Computed values

Formula, Symmetry, Case, Theory, Result
Ge3O4, P21/c, +1.5% uniaxial strain along [001], DD-RSH-CAM, computed Eg^dir 3.973 eV
MgTiCu4, F-43m, -, optPBE-vdW, volume 14.1 Å^3/atom